1. Fe2CoGaC (P2/m), B replacing C (B_C), substituted fraction x = 1/6: GAM near-Fermi-level density of states (DOS, window half-width ≈ 0.4 eV) 0.861 states/eV per atom, spin polarization near the Fermi level -54.39 %, total spin moment per cell 30.25 μB, largest atomic spin magnetic moment 2.220 μB
2. HgTe (F-43m), B replacing Hg (B_Hg), substituted fraction x = 1/16: r²SCAN lattice constant a 6.510 angstrom, average distance from the dopant site to its 4 nearest neighbors 2.342 angstrom, atomic volume change ΔΩ/Ω0 -2.913 %
3. Au4In3Sb (Pmm2), Hg replacing Au (Hg_Au) (next to 2 Au, 3 In and 4 Sb), substituted fraction x = 1/16: WC near-Fermi-level density of states (DOS, window half-width ≈ 0.4 eV) 0.343 states/eV per atom
4. AgSnMnTe3 (P2_1/m), (001) surface, 9.3-Å-thick slab: HSE (remark: doubtful) electron work function 5.02 eV
5. Ba2LaO3 (Immm): GGA-PBEsol formation energy -2.72 eV atom⁻¹
6. Li2PbSnS2Se2 (C2), As replacing S (As_S), substituted fraction x = 1/8: MS0 (remark: doubtful: it includes the strain energy of another functional's geometry) substitution energy 2.24 eV
7. Au3Cu2, (001) thin film, approximately 13 Å in thickness, {111}-oriented in the parent tetragonal frame, palladium in place of the outermost gold: HISS+SOC near-Fermi-level density of states (DOS, window half-width ≈ 0.2 eV) 0.216 states/eV per atom
8. RbLiBr2 (Immm), (100) surface, 8.5-Å-thick slab: HSE ionization potential 6.83 eV
9. Cd3ZnS4 (P3m1), Mn replacing Zn (Mn_Zn) (site 1 of 2), substituted fraction x = 1/6: r²SCAN total spin moment per cell 5 μB, largest atomic spin magnetic moment 4.412 μB
10. CoNi2, (001) thin film, slab thickness of about 10 Å: GGA-PBEsol near-Fermi-level density of states (DOS, window half-width ≈ 0.2 eV) 1.470 states/eV per atom, largest atomic spin magnetic moment 1.974 μB
11. Cu4Al (P2_1/m), (001) surface, 12.7-Å-thick slab: MACE-MPA-0 (machine-learned potential) surface energy σ 1.56 J m-2
12. TiSnPt2Se8 (C2/m), neutral native Sn interstitial (Sn_i), vs. pure elements, 24 atoms/cell: PET-OMat-S (machine-learned potential) (remark: doubtful: it includes the strain energy of another functional's geometry) E_f 1.03 eV
13. Nb2CuZn3 (P6_3/mmc), (10-10) surface, 13.0-Å-thick slab: r²SCAN near-Fermi-level density of states (DOS, window half-width ≈ 0.2 eV) 0.619 states/eV per atom
14. Pd3AgZn (C2/m): r²SCAN lattice constant a 14.82 angstrom, b-axis length 2.889 angstrom, c 7.234 angstrom
15. KGdTe4 (P4/nbm), (100) surface, 10.1-Å-thick slab: HSE12s EA 3.67 eV
16. BaSrCo4P8 (P4/mmm): LAK near-Fermi-level density of states (DOS, window half-width ≈ 0.4 eV) 0.532 states/eV per atom